With optB88-vdW//r2SCAN+rVV10, we obtain for the reaction O-H* + MoF6 → O-MoF5* + HF on monoclinic HfO2(001) (aminated, bridging NH2: 3.8 nm⁻², bridging OH: 3.8 nm⁻²) (1.06 nm² cell) (remark: r2SCAN+rVV10 missed its lab check on barriers; a lower path may exist; the slab has a lower form) a transition-state energy (relative to the separated reactants) of -0.42 eV and a largest barrier from a minimum on the path itself of 0.88 eV.
With optB88-vdW//r2SCAN+rVV10, we obtain for the reaction Co(CO)3(NO) → Co(CO)2(NO)* + CO* at a full inhibitor layer of butanethiol (bound by BuSH → C4H9S* + ½ H2; 6.1 per nm²), less one molecule per cell, on clean copper (111) surface (1.48 nm² cell) (remark: not checked against measurements; the inhibitors move aside, over an unknown barrier; the top may be a constrained point on the way into the layer) a transition-state energy (relative to the separated reactants) of 0.97 eV and a shift of the transition-state energy by the inhibitor (inhibited less uninhibited surface, each at its best site) of 1.40 eV.
Calculations on the reaction AlMe2(OiPr) → AlMe(OiPr)* + Me* (AlMe2(OiPr) = isopropoxodimethylaluminium) at a full inhibitor layer of aniline (bound by aniline → C6H6N* + ½ H2; 2.7 per nm²) on clean tungsten (110) surface (1.48 nm² cell) with optB88-vdW//r2SCAN+rVV10 (remark: not checked against measurements; an unconfirmed saddle; the inhibitors move aside, over an unknown barrier; the top may be a constrained point on the way into the layer) yield a transition-state energy (relative to the separated reactants) of 0.00 eV, an activation barrier (from the adsorbed state) of 1.31 eV and a shift of the transition-state energy by the inhibitor (inhibited less uninhibited surface, each at its best site) of 2.54 eV.
Calculations on the reaction O-[C3H9Si]* + SiH2I2 → O-SiH2I* + [C3H9Si]I at a full inhibitor layer of (dimethylamino)trimethylsilane (bound by SiMe3(NMe2) + H* → SiC3H9* + C2H7N; 2.8 per nm²), less one molecule per cell, on amorphous SiO2 surface bearing 4.1 OH groups per nm² (1.45 nm² cell) with optB88-vdW//r2SCAN+rVV10 (remark: not checked against measurements; one patch of a glass that a learned potential made; the slab has a lower form) yield a transition-state energy (relative to the separated reactants) of 1.63 eV, an activation barrier (from the adsorbed state) of 2.31 eV, a reaction energy (from the separated reactants to the adsorbed products) of -0.27 eV and a reaction energy (from the separated reactants to the separated products) of 0.14 eV.
Calculations on the reaction [C2H3O2]* + MoCl5 → Cl* + [C2H3O2]MoCl4* at a full inhibitor layer of acetic acid (bound by AcOH + OH* → C2H3O2* + H2O; 5.7 per nm²) on OH-terminated wz-CoO(0001), 5.7 bridge-bonded OH per nm², a model for cobalt's native oxide (1.40 nm² cell) with HSE06-D3(BJ)//r2SCAN+rVV10 (remark: not checked against measurements; from a constrained structure, not a true saddle; its electronic state is in doubt; the top may be a constrained point on the way into the layer) yield a transition-state energy (relative to the separated reactants) of 0.85 eV.
With HSE06-D3(BJ)//r2SCAN+rVV10, we obtain for the reaction [C6H5FN]* + MoCl5 → Cl* + [C6H5FN]MoCl4 at a full inhibitor layer of FC6H4NH2 (bound by FC6H4NH2 + OH* → C6H5NF* + H2O; 3.6 per nm²) on amorphous Al2O3 surface bearing 7.2 OH groups per nm² (1.11 nm² cell) (remark: not checked against measurements; from a constrained structure, not a true saddle; one patch of a glass that a learned potential made; the constraint may raise the top; the slab has a lower form) a transition-state energy (relative to the separated reactants) of 0.47 eV.
Calculations on the reaction [C2H5O]* + Hf(NMe2)4 → NMe2* + [C2H5O]Hf(NMe2)3 (Hf(NMe2)4 = tetrakis(dimethylamido)hafnium) at a full inhibitor layer of ethanol (bound by EtOH → C2H5O* + ½ H2; 7.8 per nm²), less one molecule per cell, on distorted bare cubic TaN(100) surface (1.54 nm² cell) with r2SCAN+rVV10 (remark: not checked against measurements; a structure isn't fully relaxed; from a constrained structure, not a true saddle; the ideal slab's distortion is peculiar to this cell) yield a transition-state energy (relative to the separated reactants) of 4.10 eV.
With r2SCAN+rVV10, we obtain for the reaction O-H* + Hf(NMe2)4 → O-Hf(NMe2)3* + HNMe2 (Hf(NMe2)4 = tetrakis(dimethylamido)hafnium) at a full inhibitor layer of 3-hexyne (bound by hexyne + H* → C6H11*; 3.1 per nm²), less one molecule per cell, on TiN(111) ending in a complete oxygen layer at the would-be nitrogen sites, with every third O atom bonded to H (1.62 nm² cell) (remark: not checked against measurements; from a constrained structure, not a true saddle) a transition-state energy (relative to the separated reactants) of 0.65 eV and an activation barrier (from the adsorbed state) of 1.26 eV.
With optB88-vdW//r2SCAN+rVV10, we obtain for the reaction [C2H3O2]* + Ru(acac)2(CO)2 → [C2H3O2]Ru(acac)2(CO)* + CO (Ru(acac)2(CO)2 = bis(acetylacetonato)dicarbonylruthenium) at a full inhibitor layer of acetic acid (bound by AcOH → C2H3O2* + ½ H2; 7.6 per nm²), less one molecule per cell, on bare Ru(0001) (1.57 nm² cell) (remark: not checked against measurements; an unconfirmed saddle; the top may be a constrained point on the way into the layer) a transition-state energy (relative to the separated reactants) of 1.82 eV and an activation barrier (from the adsorbed state) of 2.91 eV.
With RPBE//r2SCAN+rVV10, we obtain for the reaction C4H9S* + H2 → BuSH + H* at a full inhibitor layer of butanethiol (bound by BuSH → C4H9S* + ½ H2; 6.1 per nm²) on bare Co(0001) (1.47 nm² cell) (remark: r2SCAN+rVV10 missed its lab check on layers' densities and losses; a higher saddle may lie on the way; a lower path may exist; the saddle may be that of another motion) a transition-state energy (relative to the separated reactants) of 1.44 eV and a largest barrier from a minimum on the path itself of 0.64 eV.
With RPBE//r2SCAN+rVV10, we obtain for the reaction O-H* + MoO2Br2 → O-MoOBr2(OH)* on model Ru native oxide: disordered RuO2 overlayer on Ru(0001), 3.8 OH per nm² (1.57 nm² cell) (remark: r2SCAN+rVV10 missed its lab check on barriers; a structure isn't fully relaxed; its electronic state is in doubt; one patch of a glass that a learned potential made; other bonds change too) a transition-state energy (relative to the separated reactants) of 1.38 eV.
Calculations on the reaction O-H* + Ru(tmm)(CO)3 → O-Ru(CO)3(tmm·H)* (Ru(tmm)(CO)3 = tricarbonyl(trimethylenemethane)ruthenium) at a full inhibitor layer of aniline (bound by aniline + OH* → C6H6N* + H2O; 2.7 per nm²), less one molecule per cell, on amorphous MoO3 with 4.1 OH per nm² (a model of molybdenum's native oxide) (1.46 nm² cell) with rev-vdW-DF2//r2SCAN+rVV10 (remark: not checked against measurements; from a constrained structure, not a true saddle; one patch of a glass that a learned potential made) yield a transition-state energy (relative to the separated reactants) of 0.25 eV, an activation barrier (from the adsorbed state) of 1.11 eV and a shift of the transition-state energy by the inhibitor (inhibited less uninhibited surface, each at its best site) of 0.07 eV.
Calculations on the reaction Si-H* + MoF6 → Si-F* + MoHF5 on Si0.5Ge0.5(100)-(2×1):H (1 H per dimer atom) (1.22 nm² cell) with r2SCAN+rVV10 (remark: this method missed its lab check on barriers; one random arrangement of the alloy; the path was followed in a higher electronic state) yield a transition-state energy (relative to the separated reactants) of 0.26 eV.
With r2SCAN+rVV10, we obtain for the reaction N-H* + MoCl5 → N-MoCl4* + HCl on Si(100)-2×1 fully covered by H–Si–Si–NH2 dimers with the same orientation along the row (1.18 nm² cell) (remark: this method missed its lab check on barriers; a higher saddle may lie on the way; the saddle covers only part of the step; the saddle may be that of another motion) a transition-state energy (relative to the separated reactants) of -1.23 eV.
Calculations on the reaction MoO2Cl2 → MoO2Cl* + Cl* at a full inhibitor layer of octylphosphonic acid (bound by OctPO3H2 → PC8H18O3* + ½ H2; 5.9 per nm²) on clean molybdenum (110) surface (1.54 nm² cell) with rev-vdW-DF2//r2SCAN+rVV10 (remark: not checked against measurements; its electronic state is in doubt; the inhibitors move aside, over an unknown barrier; the top may be a constrained point on the way into the layer) yield a transition-state energy (relative to the separated reactants) of 6.35 eV.
Calculations on the reaction Ru(tmm)(CO)3 → RuC7H6O3* (in which the surface's O-H bond parts; Ru(tmm)(CO)3 = tricarbonyl(trimethylenemethane)ruthenium) at a full inhibitor layer of (dimethylamino)trimethylsilane (bound by SiMe3(NMe2) + H* → SiC3H9* + C2H7N; 2.8 per nm²), less one molecule per cell, on wurtzite ZnO(0001) surface hydroxylated with 5.6 OH/nm² at bridging sites (1.44 nm² cell) with optB88-vdW//r2SCAN+rVV10 (remark: not checked against measurements; the polar slab has an unscreened field) yield a transition-state energy (relative to the separated reactants) of -0.14 eV and an activation barrier (from the adsorbed state) of 0.86 eV.